DFT results

Hf1 N2 O4 Sc2 Zr1 (space group C2) by MS1 (remark: doubtful: it includes the strain energy of another functional's geometry) => ΔEf -2.8 eV/atom
ordered SnS1.5Te0.5 (space group C2/m) by HSE06+D3(BJ) => ΔEf -0.5 eV/atom
Cl5 I1 In2 Pb1 (space group P1) by r2SCAN => ΔEf -1.2 eV/atom
Mg2 Pt1 Sr1 Zn1 (space group I4mm) by PBEsol => ΔEf -0.5 eV/atom
Al3 Ga1 N2 Sb2 (space group Cmm2) by HSE06 => ΔEf -0.3 eV/atom
Na2CdSnTe4 (space group I-4) by PBEsol => ΔEf -0.5 eV/atom
Cs2 S2 Se1 (space group Cmc21) by N12 (remark: doubtful: it includes the strain energy of another functional's geometry) => ΔEf -0.8 eV/atom
Al1 Ga3 P2 Sb2 (space group R3m) by PBEsol => ΔEf -0.2 eV/atom